Simulation summary

optB88-vdW predicts that Ag3Au2Pt (C2) (remark: doubtful: it includes the strain energy of another functional's geometry) has a formation energy of -0.04 eV per atom.
LDA predicts that Pt4S3Te5 (P3m1) (remark: doubtful: it includes the strain energy of another functional's geometry) has a formation energy of -0.41 eV per atom.
LDA gives a sheet of AlNbN2Br2 (Pm) (1 layer) (remark: doubtful: it includes the strain energy of another functional's geometry) a formation energy of -1.11 eV per atom.
PBEsol gives Ga2Al4P2SbAs3 (P1) a formation energy of -0.37 eV per atom.
r²SCAN gives NiPdSi2 (P2_1/m) a formation energy of -0.47 eV per atom.
PBE gives Bi2P2Te2S (P2/m) (remark: doubtful: it includes the strain energy of another functional's geometry) a formation energy of 0.16 eV per atom.
PBE+D3(BJ) predicts that a sheet of InGaSe2 (R3m) (1 layer) has a formation energy of -0.43 eV per atom.
PET-MAD-S 1.6 (machine-learned potential) predicts that IPSn (Cm) has a formation energy of -0.05 eV per atom.
PBE gives KAuO2 (P21/c) a formation energy of -0.78 eV per atom.
PBE predicts that AlIn4P5 (Imm2) has a formation energy of -0.30 eV per atom.
As measured, IrSi (Pnma) has a formation enthalpy of -128 kJ/mol (298 K). PBE+rVV10L gives orthorhombic iridium monosilicide a formation energy of -0.69 eV per atom.
PBEsol predicts that Ge2HfO8Ti (I-4) has a formation energy of -2.49 eV per atom.